[r2SCAN with HSE06 band edges] Ba2MgB6O12 [R-3], N on O's site, site 18f at 0.05 0.22 0.41, in the growth that favours it most: formation energy at the VBM for charge state +1 = 2.31 eV, formation energy at the VBM for charge state 0 = 2.66 eV, formation energy at the VBM for charge state -1 = 5.22 eV
[DFT-r2SCAN] Rb2CdP2O7 [P21/c], neutral vacancy on the rubidium sublattice (V_Rb), site 4e at 0.24 0.02 0.39, Rb-rich: defect formation energy = 5.35 eV
[DFT-HSE06] Ge0.238Ti0.762O2 [P42/mnm], random mixed crystal: calculated band gap including spin-orbit coupling = 3.40 eV
[DFT-r2SCAN] Rh2GeSb [Pmc21], (110) surface, ending in GeSb over Rh: surface energy per unit area = 1.28 J/m²